First-principles data

crystal; system; functional; remark; result
reaction Ti(N(CH3)2)2Cl2* → Ti(N(CH3)2)Cl2* + N(CH3)2* on Si-terminated C54-TiSi2(111) precovered with 17.6 Si per nm²; 1.36 nm² surface supercell; r2SCAN+rVV10//rev-vdW-DF2; "the same calculation in rev-vdW-DF2 missed its lab check on clean surfaces' barriers; the surface itself rearranges; the layer rearranges into a lower form than its reference; the layer has a lower arrangement that the search missed; the saddle has no imaginary mode on a rigid slab; counts from the reactant's rearranged layer; the search may have missed a lower arrangement of the layer; DFT didn't follow the whole path"; "activation barrier relative to the adsorbed reactant 0.20 eV; E_TS − E(separately adsorbed products) 1.86 eV"
w-AlN; N antisite on the Al site (NAl), charge -2, spin 1, about Cs symmetry, nucleus: Al with 4 N at 1.88 to 1.89 Å, 4.47 Å from the atom with the most spin, mean of 2 alike; HSE06; the isotropic part lacks core polarization; "²⁷Al isotropic hyperfine coupling constant 2.45 MHz; ²⁷Al anisotropic hyperfine constant b (A∥ = a + 2b) 0.38 MHz"